Calculated properties

Q: What does LDA give for the (001) Mo4GaS8 surface [F-43m, cubic] (14.5 Å thick film)?
A: The DOS near EF (about ±0.2 eV) is 0.542 states/eV per atom and the highest spin magnetic moment among all atomic sites is 0.001 μ_B.